Calculated properties

We ran harmonic transition-state theory on rev-vdW-DF2 on the reaction Zr(N(CH3)2)3(Cp)* → Zr(CH3NCH2)(N(CH3)2)2(Cp)* + H* on Al-terminated D023-ZrAl3(110) (remark: this method missed its lab check on barriers) and found that its log10 of the forward rate constant in s⁻¹ (200 °C) is 5.8, its log10 of the forward rate constant in s⁻¹ (300 °C) is 6.8, its log10 of the forward rate constant in s⁻¹ (400 °C) is 7.6, its log10 of the backward rate constant in s⁻¹ (300 °C, per site at unit coverages) is 1.9 and its log10 of the reaction probability per collision from the gas (300 °C) is -1.0.
When CsCl-type RuSi(110), Ru/Si termination, with O in a subsurface interstitial site (least tightly bound of 7 adsorbed O per cell (9.6 per nm²), incorporated at its most favorable site up to 2.15 Å into the slab, with the others kept on the surface) is calculated with rev-vdW-DF2 (remark: the layer reconstructs the surface, and other reconstructions may be lower; a whole plane shifted sideways, so it may depend on the slab's size; metastable, as a structure with another adatom moved lies lower), the vibrational frequency of O in the fixed host (lowest of three modes) is 224 cm⁻¹, the vibrational frequency of O in the fixed host (middle of three modes) is 322 cm⁻¹ and the vibrational frequency of O in the fixed host (highest of three modes) is 753 cm⁻¹.
When zinc at the coincidence interface of iridium (111) with silicon-terminated 3C-SiC(111) (solute coverage 1 atom per 0.77 nm², 4:3 coincidence cell, 30° rotation, SiC strained 1.9% and 1.9%) is calculated with r2SCAN (remark: not checked against measurements; an idealized interface, with no sites tried inside the SiC), the segregation energy from a substitutional site in bulk Ir (negative if bound) (most stable site) is -0.50 eV.
When Ca on Bi's site in rhombohedral Bi2Se3 in R-3m (in the growth that favours it most, with chemical potentials relative to the elements of -4.65 eV for Ca and -1.09 eV for Bi) is calculated with r2SCAN+rVV10 with HSE06 band edges (remark: not checked against measurements), the formation energy with Fermi level at valence band top (charge +1) is 1.48 eV, the formation energy with Fermi level at valence band top (charge -1) is 0.74 eV and the formation energy with Fermi level in mid gap is 0.33 eV.
When P3̅m1 HfS2 with Nb at 1.7×10²¹ cm⁻³ on 11.1% of Hf sites (layered crystal in bulk form, neutral dopant superlattice, r2SCAN+rVV10 cell parameters of the undoped host, SOC excluded) is calculated with TASK on r2SCAN+rVV10 geometries (remark: not checked against measurements; its carriers are neither clearly free nor bound), the calculated mean energy of the second-lowest majority-spin Nb d level in the gap (above the valence band edge) is 1.61 eV, the calculated bottom of the second-lowest majority-spin Nb d level in the gap (above the valence band edge) is 1.39 eV, the calculated top of the second-lowest majority-spin Nb d level in the gap (above the valence band edge) is 1.67 eV, the filling of the second-lowest majority-spin Nb d level in the gap is 0.0 % and the share on Nb of the second-lowest majority-spin Nb d level in the gap is 63 %.
When a surface O atom (bonded to Ga, Zn and In, and to Zr of the adsorbate; 1.9 Å below the adsorbate-free surface's top heavy atom) beside the adsorbed product of the step O-H* + O-ZrCl3* → (O)2ZrCl2* + HCl (earlier: ZrCl4 binds at O-H and loses Cl as HCl) on amorphous InGaZnO4 with 6.9 OH per nm² (coverage 0.86 per nm²) is calculated with r2SCAN+rVV10 (remark: one small patch, and a learned potential made the glass; the surface is metastable, as it has a lower form; the product may have lower forms), the bond length O-Ga is 1.90 Å, the bond length O-Zn is 1.95 Å, the bond length O-In is 2.29 Å and the bond length O-Zr (to the adsorbate) is 2.43 Å.
When isolated Sr atom on defective free-standing ML 1H-MoSe2 (one V_Se, upper Se sublayer) is calculated with rev-vdW-DF2 on r2SCAN+rVV10 geometries (remark: not checked against measurements; assumes that the spin changes freely), the barrier to pass through the sheet from where it lands (from above) is 6.50 eV and the barrier to pass through the sheet from where it lands (from below) is 4.86 eV.
We ran HSE06 on an interstitial H atom near the interface of a GeO2 layer on Ge(111) (amorphous GeO2 layer, 2.2 Å away from interface 1, bonded to 1 oxygen atom(s) when the charge is +1 and 1 when it is -1) (remark: one site in one model; the H stays a proton, with its electrons on the stack's own atoms) and found that its net spin moment (charge state -1) is 0.00 μB, its length of the H atom's shortest bond, to O (charge state -1) is 0.976 Å and its intrinsic atomic orbital (IAO) charge of the H atom (charge state -1) is 0.39 e.
We ran r2SCAN on Ce at the Sc position (CeSc) in monoclinic ordered Sc0.125Al0.875N in Cm, No. 8 (chemically ordered alloy) (remark: the spin is unsure) and found that its unpaired electrons (charge +1) is 0.0, its unpaired electrons (charge 0) is 1, its unpaired electrons (charge -1) is 2, its local moment on the Ce atom (charge 0, in its PAW sphere) is 0.83 μB and its local moment on the Ce atom (charge -1, in its PAW sphere) is 1.20 μB.
When an ordered alloy with rhodium at a site fraction x = 1/16 on the copper sublattice of Cu in Fm-3m, No. 225 (charge-neutral Cu15Rh supercell (Im-3m) under uniaxial tensile stress along [110]) is calculated with r2SCAN, the true tensile stress (at 1% tensile strain) is 1.52 GPa, the true tensile stress (at 2.5% tensile strain) is 3.32 GPa, the true tensile stress (at 5% tensile strain) is 5.17 GPa, the true tensile stress (at 6.2% tensile strain) is 5.59 GPa, the true tensile stress (at 7.5% tensile strain) is 5.73 GPa and the true tensile stress (at 8.8% tensile strain) is 5.52 GPa.
We ran rev-vdW-DF2//r2SCAN+rVV10 on the etch step (*O)2SiCl2 + HCl(g) + H2O(g) → (*O)SiCl3 + *OH + H2O(g) (HCl breaking the Si-O back bond, with H2O as the proton's relay) on (0001)-oriented α-quartz (SiO2) with 9.7 × 10¹⁴ geminal surface hydroxyls per cm² (simulation box with 1.44 nm² in-plane area) (remark: not checked against measurements; a proton is already shared or passed in the adsorbed state) and found that its co-adsorption energy of both molecules before reaction (negative if bound) is -0.95 eV.
We ran DD-PBE0 on HSE06 geometries on the Ti–Si complex (TiZr–SiZr) in monoclinic ZrO2 (charge -1, spin 1/2, about C1 symmetry, nucleus: Ti with 7 O at 2.01 to 2.37 Å and 1 Si at 2.84 Å, part of the defect and with the most spin) (remark: not checked against measurements) and found that its quadrupole coupling eQVzz/h of ⁴⁷Ti is -46.0 MHz.
When an undercoordinated Si site (one dangling bond, three bonds to Si) occupied by B instead of Si near the interface between a film of Si2N2O and its Si(001) substrate (1.0 angstroms inside the silicon from interface 2) is calculated with HISS (remark: one site in one model; not checked against measurements), the passivation reaction energy (negative if exothermic) exchanging atoms with α-rhombohedral B and Si (Fermi level at mid-gap of Si) is 1.04 eV.
When NaCl-type AlN with 8.33% In and 8.33% La substitution on the cation sublattice (zero stress, one Al40In4La4N48 special quasirandom structure (SQS)) is calculated with r2SCAN+rVV10 (remark: this method missed its lab check), the energy relative to the wurtzite phase is 504.5 meV per formula unit.
We ran RPBE//rev-vdW-DF2 on the reaction SiH2I2* → SiH2I* + I* on Si-terminated PtSi(011) (axes b < a < c) precovered with 3.8 CH3 per nm² (1.58 nm² cell) (remark: the reactant is unbound in this method, so this means little) and found that its activation barrier from the adsorbed reactant is 0.35 eV.
We ran PBEsol on the polar o-phase of Hf0.5Zr0.5O2 (Pca2₁) ((101) film, 0% biaxial strain, Hf16Zr16O64 SQS cell, homogeneous polarization switching via Pbcm with O crossing the cation planes) (remark: not checked against measurements) and found that its switching barrier is 157.8 meV per formula unit and its spontaneous polarization (half the charge switched along c) is 66.9 μC/cm².
When a Ga atom (bonded to 4 O; 3.80 Å from the defect) at interstitial H (charge -1; as a hydroxyl; nearest metals Ga at 2.5 Å, Ga at 2.5 Å, Ga at 2.7 Å, Ga at 3.2 Å and Ga at 3.2 Å) in Ga2O3 (amorphous) is calculated with r2SCAN (remark: not checked against measurements; a learned potential made the glass; metals trap two of the electrons; without the cell's charged background, about 0.2 eV higher per unit of positive charge; with the core hole its sign may differ), the initial-state Ga 1s binding-energy shift (relative to its element's mean in the defect-free film) is 0.29 eV and the initial-state Ga 1s binding-energy shift (relative to the same atom without the defect) is -0.16 eV.
We ran PW6B95-D3(BJ)//ωB97X-D3(BJ) on the reaction of WH3Cl2 with H2 to form WH4Cl and HCl in the gas phase (remark: the same calculation in ωB97M-V missed its lab check on transition metals' reaction enthalpies; strong spin-orbit coupling is left out) and found that its reaction enthalpy at 298 K is 145.7 kJ/mol.
We ran PBEsol ΔSCF on r2SCAN+rVV10 geometries on a C atom (bonded to O and 2 C) of intact adsorbed hexafluoroacetylacetone (enol) on hydroxylated monoclinic (-111) HfO2 with surface densities of 2.3 × 10¹⁴ cm⁻² terminal OH, 2.3 × 10¹⁴ cm⁻² bridging OH and 2.3 × 10¹⁴ cm⁻² H2O (coverage 0.76 × 10¹⁴ cm⁻²) (remark: its lab check passed, but had no case like this; at best metastable, as a reacted form is lower; a bond of the surface opens) and found that its core-level C 1s binding energy (from the vacuum level of the adsorbate-free surface, calibrated to one measured line) is 291.80 eV.
When the S–Mn complex (SN–MnGa) in hexagonal GaN (charge 0, Cs symmetry, local vibrational mode: the highest of 3, in a phonon gap) is calculated with HSE06 at r2SCAN's lattice (remark: its lab check passed, but had no case like this), the harmonic wavenumber is 412 cm-1.
When the polar Pca2₁ phase of Hf0.5Zr0.5O2 with 12.5 cat.% Ti ((001) epitaxial film, -2% biaxial strain, alloy modeled by one Hf14Zr14Ti4O64 SQS) is calculated with r2SCAN+rVV10, the mean Born effective charge of Ti is 5.23 e, the mean Born effective charge of Hf is 5.31 e, the mean Born effective charge of Zr is 5.38 e and the mean Born effective charge of O is -2.66 e.
We ran TASK on interstitially incorporated C close to where the Al2O3 film meets the 4H-SiC(0001) substrate (d = 4.4 Å on the 4H-SiC side of interface 1 with Al2O3, Si face (0001), bonding 1C+2Si (q = +2), 1C+3Si (q = -2)) (remark: one site in one model; the same calculation in HSE06 missed its lab check) and found that its effective correlation energy U (charge +1) is 0.55 eV, its effective correlation energy U (charge 0) is 0.67 eV and its effective correlation energy U (charge -1) is 0.42 eV.
We ran LAK on r2SCAN geometries on α-Ga2O3 (R-3c) doped with Ti on 6.25% of the Ga sites (2.6×10²¹ cm⁻³) (neutral-dopant supercell, cell held at the pristine r2SCAN lattice, point symmetry 1 at the site, spin-orbit coupling omitted) (remark: not checked against measurements; another form is close in energy, and other methods may prefer it; other states lie between the host-like edges) and found that its calculated change in the band gap on doping (between the host-like band edges) is 0.258 eV.
We ran r2SCAN+rVV10 on a rearranged, otherwise bare β-Si3N4(0001) slab with H adatoms at an areal density of 12.0 nm⁻² (periodic surface cell, 1.50 nm² in area) (remark: a rebuilt layer, which a real surface needn't reach) and found that its mean Bader charge before the modification (surface Si bonded to 1 H of the added atoms) is 3.09 e, its mean Bader charge after the modification (surface Si bonded to 1 H of the added atoms) is 3.13 e, its mean length of the intact back bonds to N before the modification (surface Si bonded to 1 H of the added atoms) is 1.726 Å and its mean length of the intact back bonds to N after the modification (surface Si bonded to 1 H of the added atoms) is 1.725 Å.